DFT results

| Crystal | Symmetry | Functional | Result | lab value |
|---|---|---|---|---|
| HoNiPb5 intermetallic | #11 | r2SCAN | mass density 11.18 g/cm^3; decomposition energy ΔEd (compound minus competing phases) 131 meV per atom; density of states at the Fermi level 0.50 per eV per atom | - |
| zinc titanium oxide (Zn2Ti3O8) | #64 | r2SCAN | mass density 4.51 g/cm^3; decomposition energy ΔEd (compound minus competing phases) 111 meV per atom; cohesive energy of the solid 5.77 eV/atom | ZnTi1.5O4 (alloy, spinel, Fd-3m): density 4.52 g/cm³ (X-ray density) |
| Ti2VSiP5 | #129 | r2SCAN+rVV10 | mass density 4.64 g/cm^3; decomposition energy ΔEd (compound minus competing phases) 209 meV per atom; cohesive energy of the solid 4.80 eV/atom; density of states at the Fermi level 0.39 per eV per atom | - |
| aluminum chromium oxide (Al8Cr3O15) | #10 | r2SCAN+U | mass density 3.96 g/cm^3; decomposition energy ΔEd (compound minus competing phases) 57 meV per atom | - |
| Li2MnRh2O5 | P3m1 | r2SCAN+U | mass density 5.86 g/cm^3; decomposition energy ΔEd (compound minus competing phases) 80 meV per atom | - |
| molybdenum chromium boride (MoCrB4) | #166 | r2SCAN | mass density 6.22 g/cm^3; decomposition energy ΔEd (compound minus competing phases) -2 meV per atom; cohesive energy of the solid 6.05 eV/atom; density of states at the Fermi level 0.24 per eV per atom | - |
| ThTe2I2 | #12 | r2SCAN+rVV10 | mass density 6.14 g/cm^3; decomposition energy ΔEd (compound minus competing phases) -10 meV per atom; cohesive energy of the solid 4.02 eV/atom | - |
| Co2MnSiO6 | #13 | r2SCAN+U | mass density 4.16 g/cm^3; decomposition energy ΔEd (compound minus competing phases) 197 meV per atom | - |
| erbium titanium sulfide (Er2TiS5) | #62 | r2SCAN+rVV10 | mass density 6.03 g/cm^3; decomposition energy ΔEd (compound minus competing phases) 21 meV per atom | - |
| Ti2Ni3Bi3 intermetallic | #12 | r2SCAN+rVV10 | mass density 9.66 g/cm^3; decomposition energy ΔEd (compound minus competing phases) 60 meV per atom; cohesive energy of the solid 4.28 eV/atom; density of states at the Fermi level 0.55 per eV per atom | - |
| vanadium sulfide (VS) | #194 | r2SCAN+rVV10 | mass density 4.46 g/cm^3; cohesive energy of the solid 5.34 eV/atom | density 4.89 g/cm³ (hexagonal, theoretical density) |
| iridium germanide (Ir3Ge7) | #229 | r2SCAN | mass density 10.93 g/cm^3; decomposition energy ΔEd (compound minus competing phases) 10 meV per atom; cohesive energy of the solid 5.08 eV/atom; density of states at the Fermi level 0.07 per eV per atom | - |
| ZnNi2ZrO5 | Cm | r2SCAN+U | mass density 5.91 g/cm^3; decomposition energy ΔEd (compound minus competing phases) 97 meV per atom | - |
| PbAu2O3(O2) | #2 | r2SCAN+rVV10 | mass density 10.10 g/cm^3; decomposition energy ΔEd (compound minus competing phases) 138 meV per atom; cohesive energy of the solid 3.54 eV/atom | - |
| gadolinium oxide (Gd3O4) | #12 | r2SCAN+rVV10 | mass density 8.18 g/cm^3; decomposition energy ΔEd (compound minus competing phases) 36 meV per atom; cohesive energy of the solid 7.02 eV/atom | - |
| SrTiCu | Imma | r2SCAN | mass density 4.85 g/cm^3; decomposition energy ΔEd (compound minus competing phases) 437 meV per atom; cohesive energy of the solid 3.12 eV/atom; density of states at the Fermi level 0.73 per eV per atom | - |
| Ba3CdZnSc2As2O5 | #119 | r2SCAN | mass density 5.89 g/cm^3; decomposition energy ΔEd (compound minus competing phases) 9 meV per atom; cohesive energy of the solid 5.14 eV/atom | - |
| ZrAu2Al2 intermetallic | #164 | r2SCAN | mass density 9.17 g/cm^3; decomposition energy ΔEd (compound minus competing phases) 138 meV per atom; cohesive energy of the solid 4.40 eV/atom; density of states at the Fermi level 0.58 per eV per atom | - |
| Ca3ZrO5 | Cmc21 | r2SCAN | mass density 3.98 g/cm^3; decomposition energy ΔEd (compound minus competing phases) 38 meV per atom; cohesive energy of the solid 6.30 eV/atom | - |
| Cu2RuTe3 | Cmc21 | r2SCAN+rVV10 | mass density 8.22 g/cm^3; decomposition energy ΔEd (compound minus competing phases) 128 meV per atom; cohesive energy of the solid 3.86 eV/atom; density of states at the Fermi level 0.15 per eV per atom | - |
| Nb5CuB3 | I4/mcm | r2SCAN | mass density 7.92 g/cm^3; decomposition energy ΔEd (compound minus competing phases) 121 meV per atom; cohesive energy of the solid 6.55 eV/atom; density of states at the Fermi level 0.54 per eV per atom | - |
| IrAsO5 | #2 | r2SCAN+rVV10 | mass density 8.30 g/cm^3; decomposition energy ΔEd (compound minus competing phases) 148 meV per atom; cohesive energy of the solid 4.47 eV/atom; density of states at the Fermi level 0.17 per eV per atom | - |
| YMgGaO4 | Pnma | r2SCAN | mass density 4.68 g/cm^3; cohesive energy of the solid 5.86 eV/atom | - |
| MgCr2ZrTe5 | P21/m | r2SCAN+rVV10 | mass density 6.18 g/cm^3; decomposition energy ΔEd (compound minus competing phases) 40 meV per atom; cohesive energy of the solid 3.81 eV/atom; density of states at the Fermi level 0.32 per eV per atom | - |